At the r2SCAN meta-GGA level, the A15 Mo3Sn(110) surface shows a work function of 4.52 eV. According to r2SCAN meta-GGA, CuGaTeS in I212121 has a shear modulus of 31 GPa and a Young's modulus of 81 GPa. At the r2SCAN meta-GGA level, tetragonal As2Hf in P4/nmm shows a formation energy of -0.82 eV per atom. At the r2SCAN+rVV10 level, wurtzite HgS shows a density of 7.54 g/cm³, an energy above competing phases of 44 meV/atom, a cohesive energy of 2.11 eV/atom and a states at Fermi level of 0.00 per eV per atom. When HgS (phase not stated) is measured, the cohesive energy is 2.03 eV per atom (heats of formation). When HgS (trigonal, red, P3121) is measured, the density is 8.1 g/cm³ (293 K).